First-principles data

α-cristobalite SiO2(101) slab bearing 4.9 single silanols (≡Si-OH) per square nanometer of surface, band of the O-C stretch of CH3 bonded to O (one mode per cell) at the reacting site after the step O-H* + Hf(MeCp)2Me(OMe) → O-Hf(MeCp)Me(OMe)* + MeCpH, cell area 1.6 nm² / DFT-PBEsol (remark: not checked against measurements; the product may have lower forms) / infrared intensity per cell for polarization perpendicular to the surface: 8.5 km/mol